First-principles data

crystal & symmetry & functional & result \\
\hline
Ba3Lu2O6 & I4/mmm & r²SCAN + SOC & valence spin splitting 0.00 meV; valence spin splitting coefficient α 0.00 eV Å; conduction spin splitting 0.00 meV; conduction spin splitting coefficient α 0.00 eV Å \\
Ba4GeP4 & P42/nmc, no. 137 & r²SCAN + SOC & valence spin splitting 0.00 meV; valence spin splitting coefficient α 0.00 eV Å; conduction spin splitting 0.00 meV; conduction spin splitting coefficient α 0.00 eV Å \\
Li2(NH3)8Te2 & P-1, no. 2 & r²SCAN + SOC & valence spin splitting 0.00 meV; valence spin splitting coefficient α 0.00 eV Å; conduction spin splitting 0.00 meV; conduction spin splitting coefficient α 0.00 eV Å \\
CsYZnTe3 & Cmcm & r²SCAN + SOC & valence spin splitting 0.00 meV; valence spin splitting coefficient α 0.00 eV Å; conduction spin splitting 0.00 meV; conduction spin splitting coefficient α 0.00 eV Å \\
Rb2NaRhBr6 & P-3m1, no. 164 & r²SCAN + SOC & valence spin splitting 0.00 meV; valence spin splitting coefficient α 0.00 eV Å; conduction spin splitting 0.00 meV; conduction spin splitting coefficient α 0.00 eV Å \\
C16H26N2S2 & P-1, no. 2 & r²SCAN + SOC & valence spin splitting 0.00 meV; valence spin splitting coefficient α 0.00 eV Å; conduction spin splitting 0.00 meV; conduction spin splitting coefficient α 0.00 eV Å \\
ScSbTe & Pnma & r²SCAN + SOC & valence spin splitting 0.00 meV; valence spin splitting coefficient α 0.00 eV Å; conduction spin splitting 0.00 meV; conduction spin splitting coefficient α 0.00 eV Å \\
AlSbSe3 & Cmc21, no. 36 & r²SCAN + SOC & valence spin splitting 65 meV; conduction spin splitting 20 meV; conduction spin splitting coefficient α 0.42 eV Å \\